Calculated properties

We ran LAK on r2SCAN geometries on a Ga atom (neighbours O at 1.79, 1.84, 1.87 and 1.87 Å; nearest metal Ga at 3.08 Å; 2.82 Å from the defect) at interstitial H (charge +1; as a hydroxyl; nearest metals Ga at 2.4 Å, In at 2.6 Å, Zn at 2.6 Å, Ga at 2.8 Å and In at 3.1 Å) in amorphous phase of In-Ga-Zn-O with 3:2:1 cation stoichiometry (remark: such values missed their lab check; a learned potential made the glass; the sign means little, as η is near 1) and found that its C_Q (e²qQ/h) of ⁷¹Ga is -14.0 MHz and its η (EFG) is 0.93.